DFT results

| compound | system | functional | remark | result |
|---|---|---|---|---|
| (101̄0) slab in vacuum with 6 cation layers cleaved from bulk wurtzite AlN (space group P6_3mc) | 3×2, bare, 1 Lu for Al per cell (92 Å²), dopants in the cation layer just beneath the outermost one | r²SCAN on r²SCAN+rVV10 geometries | not checked against measurements | solution energy (taking up rock-salt LuN and giving off wurtzite AlN) 1.418 eV per Lu; ΔE_vac(doped) − ΔE_vac(undoped) with ΔE_vac taken as dopant-side face minus far face -0.20 eV |
| freestanding (1̄11)-oriented monoclinic ZrO₂ (P21/c) thin film with a thickness of 6 cation layers | adsorbate-free, 2 Lu substituted for Zr and 1 O removed per 44 Å² cell, Lu at the film center | LDA on r²SCAN+rVV10 geometries | not checked against measurements | solution energy of lutetium for host + bixbyite Lu₂O₃ → Lu-doped host + monoclinic ZrO₂ 0.699 eV per Lu; doping-induced change in vacuum-level offset (absolute value) 0.02 eV |